First-principles data

We ran MACE-MPA-0+D3(BJ) (machine-learned potential) on PdLi2H4 (I4/mmm) and found that its lowest optical phonon at the zone centre (negative if imaginary) is 266.9 cm⁻¹.
We ran PBE on InNi2Ti2P (R3m) and found that its formation energy is -0.54 eV per atom.